Calculated properties

ZnHgSSe (P3m1, no. 156), biaxially strained by -0.5% in the (11-20) plane; vdW-DF-C09; volume per atom 24.1 Å³/atom